Formula, Method, Remark, Result
amorphous Y74Zr26 oxide, DFT (r2SCAN), a learned potential made the glass, εs 20.8
a-Si28Na7.6Ba2.3O62.1, r2SCAN+rVV10, a learned potential made the glass, mass density 2.533 g/cm3; elastic modulus (E) 52.0 GPa; average cation coordination number 4.35; average bond length d_avg 1.917 Å; formation energy per atom -2.91 eV atom⁻¹
a-Hf27.2Lu4.1Ti2.7O66, r2SCAN with HSE06's shift, a learned potential made the glass, computed Tauc optical gap 4.20 eV; n (λ = 633 nm) 2.112
a-In21.9Hf10.9Mg6.2O60.9, r2SCAN+rVV10, a learned potential made the glass, mass density 7.234 g/cm3; elastic modulus (E) 117 GPa; average cation coordination number 5.69; average bond length d_avg 2.124 Å; formation energy per atom -2.54 eV atom⁻¹